Computed values

Within TASK on r²SCAN geometries, the IDB*-type inversion domain boundary on the (10-10) plane of AlN (aluminum nitride) (P6_3mc) (under 3% tensile strain along the plane's normal, counting the work against that constant stress, repeated every 30 Å) (remark: not checked against measurements) is found to have a calculated band gap narrowing of 0.061 eV, a valence band edge relative to the perfect crystal's of 0.051 eV and a conduction band edge relative to the perfect crystal's of -0.010 eV.